Crystal, Space group, Case, Theory, Substitution energy E_sub [eV]
monoclinic AuCu₃Sn₄, P2/m, "Bi substitutional on Sn (next to 2 Au and 4 Cu), 1 of 16 replaced", PBE, 0.31